hydrogen interstitial close to the amorphous Al₂O₃/amorphous SiO₂ interface, 4.9 Å into the amorphous Al2O3 from interface 2, bonded to 1 O at charge +1, bonded to 2 Al at charge -1 by r2SCAN meta-GGA (remark: one site in one model; one charge is only metastable; the H stays a proton, with its electrons on the stack's own atoms; the same calculation in HSE06 missed its lab check) => E(+1/0) − E_V, with E_V of amorphous Al₂O₃ 4.39 eV